Simulation summary

gas-phase dissociation YHEt2 → YHEt + C2H5 by ωB97M-V//ωB97X-D3(BJ) (remark: not checked against measurements) => BDE at 0 K 2.90 eV
splitting of a free LaCl2Br molecule into neutral LaClBr and Cl fragments by ωB97M-V//ωB97X-D3(BJ) (remark: not checked against measurements) => BDE at 0 K 5.41 eV
gas-phase dissociation SbCl2(OMe) → SbCl2 + OCH3 by r2SCAN-D4//ωB97X-D3(BJ) (remark: not checked against measurements) => BDE at 0 K 2.93 eV
gas-phase dissociation GaCl3(PMe3) → GaCl3 + PMe3 by PBE0-D3(BJ)//ωB97X-D3(BJ) (remark: not checked against measurements) => BDE at 0 K 1.65 eV
gas-phase dissociation Ir(CO)(CNMe) → Ir(CNMe) + CO, CNMe: methyl isocyanide by r2SCAN-D4//ωB97X-D3(BJ) (remark: not checked against measurements) => BDE at 0 K 2.54 eV
the gas-phase dissociation ZrCp2Cl → ZrCpCl + Cp by ωB97M-V//ωB97X-D3(BJ) (remark: not checked against measurements) => BDE at 0 K 4.56 eV
gas-phase dissociation PH2(OEt) → PH(OEt) + H by B2GP-PLYP-D3(BJ)//ωB97X-D3(BJ) (remark: not checked against measurements) => BDE at 0 K 3.21 eV
splitting of a free CCl4 molecule into neutral CCl3 and Cl fragments by PBE0-D3(BJ)//ωB97X-D3(BJ) (remark: not checked against measurements) => BDE at 0 K 2.77 eV
gas-phase diatomic RuS dissociating to Ru + S by CCSD(T)//ωB97X-D3(BJ) (remark: not checked against measurements; an atom's spin-orbit lowering may be too small) => BDE at 0 K 3.99 eV
gas-phase dissociation HfCp2Cl → HfCpCl + Cp by r2SCAN-D4//ωB97X-D3(BJ) (remark: not checked against measurements; a ground state's spin is unsure) => BDE at 0 K 4.49 eV
gas-phase dissociation SiMe3(NH2) → SiMe2(NH2) + CH3 by B2GP-PLYP-D3(BJ)//ωB97X-D3(BJ) (remark: not checked against measurements) => BDE at 0 K 3.80 eV
gas-phase dissociation GeCl4(py) → GeCl3(py) + Cl, py: pyridine by PBE0-D3(BJ)//ωB97X-D3(BJ) (remark: not checked against measurements) => BDE at 0 K 3.24 eV